Simulation summary

rVV10 predicts that SnWSe4 (P2/m) (remark: doubtful: the cell and its end members may not have kept one structure) has a mixing energy relative to SnSe2 and WSe2 in the P-3m1 structure of 7.779 meV per atom.